Mg4Pt2InAl (P-6m2, No. 187) by PET-OMAD-S (machine-learned potential) → elastic constant C44 34.70 GPa, Poisson's ratio (Hill average) 0.310, longitudinal speed of sound in a polycrystal 4.491 km/s, transverse speed of sound in a polycrystal 2.358 km/s, elastic Debye temperature 296.8 K
Ba3La (Fm-3m) by DFT-HSE06 → elastic constant C44 13.11 GPa, Poisson's ratio (Hill average) 0.191, longitudinal speed of sound in a polycrystal 2.433 km/s, transverse speed of sound in a polycrystal 1.503 km/s, elastic Debye temperature 128.5 K
BeCdSn2As4 (I-42m, No. 121) by MACE-MPA-0 (machine-learned potential) → elastic constant C44 30.86 GPa, Poisson's ratio (Hill average) 0.331, longitudinal speed of sound in a polycrystal 4.054 km/s, transverse speed of sound in a polycrystal 2.037 km/s, elastic Debye temperature 230.3 K
Sn2TiS2Se4 (P3m1, No. 156) by PET-OMAD-S+D3(BJ) (machine-learned potential) → elastic constant C44 16.36 GPa, Poisson's ratio (Hill average) 0.266